First-principles data

At the rev-vdW-DF2//r²SCAN+rVV10 level, the ligand transfer F* + CH3COOH → CH3COO* + HF, which hands CH3COO to a top Zn atom (originally bonded to 4 F and 1 O) on fluorinated w-ZnO(10-10) (11.9 F/nm²) (surface area of 1.34 nm² per cell) (remark: not checked against measurements; the surface is metastable, as it has a lower form) shows an adsorption energy before reaction (negative if bound) of -1.02 eV, a reaction energy (from the separated reactants to the separated products) of -0.18 eV, a reaction energy (from the separated reactants to the adsorbed products, before desorption) of -0.61 eV, a desorption energy of the gaseous product of 0.43 eV and a reaction energy (from the separated reactants to the separated products, in the surface's lowest form found) of -0.28 eV.